Calculated properties

CdSnTe2 (R-3m); r2SCAN; net magnetic moment 0.00 μB/atom
AlPtTa (F$\bar{4}$3m, No. 216); r2SCANh; formation energy -0.85 eV/atom
Ni$_{2}$La$_{3}$Li$_{3}$Ge (P$\bar{6}$2m, No. 189); r2SCAN; bulk modulus 47 GPa
WHf$_{7}$Sc$_{8}$N$_{16}$ (R$\bar{3}$m, No. 166); r2SCAN; volume 11.3 Å³/atom
HfIn$_{2}$Y$_{6}$N$_{9}$ (P$\bar{3}$1m, No. 162), (11$\bar{2}$2) slab; r2SCAN; surface energy 1.12 J/m2
cubic nitrogen tetroxide (Im$\bar{3}$, No. 204); r2SCAN+rVV10; calculated band gap 3.13 eV
metallic rhodium (Cmcm, No. 63); r2SCAN; net magnetic moment 0.00 μB/atom
ordered Hg$_{0.8}$Cd$_{0.2}$Te$_{0.2}$Se$_{0.8}$ (I$\bar{4}$m2, No. 119); r2SCAN+rVV10; elongation of the equilibrium shape 1; flatness of the equilibrium shape 1.26; share of the equilibrium shape on its main form of face 27 %; mean surface energy of the equilibrium shape 0.29 J/m²; formation energy of a 5 nm particle -0.235 eV per atom; sphericity of the equilibrium shape 0.92
Mg$_{30}$BaB$_{42}$ (P$\bar{6}$2m, No. 189); r2SCAN; volume 12.2 Å³/atom
Sr$_{3}$BSbN$_{2}$ (Pm$\bar{3}$m, No. 221); r2SCAN+rVV10; net magnetic moment 0.00 μB/atom
TaSm$_{2}$C$_{2}$N (P$\bar{3}$m1, No. 164), (10$\bar{1}$0) slab; r2SCAN; surface energy 1.26 J/m2
AgCa$_{3}$Si$_{3}$ (C2/m, No. 12); r2SCAN; volume 22.6 Å³/atom
hexagonal La2O2S (P-3m1); HSE06; calculated band gap 4.13 eV
Pb7TcS24 (Cm); HSE06; calculated least direct gap 0.40 eV
Cs$_{2}$GeSe$_{3}$ (C2/m, No. 12); DD-r2SCANH with spin-orbit coupling; excess of the least direct gap over the band gap by DD-r2SCANH 0.08 eV
IrPS (P2$_{1}$3, No. 198); r2SCAN+rVV10; density 9.38 g/cm³; energy above competing phases 14 meV/atom; cohesive energy 5.62 eV/atom; vs experiment: IrPS (pyrite type): density = 9.4 g/cm³ (298 K, X-ray density)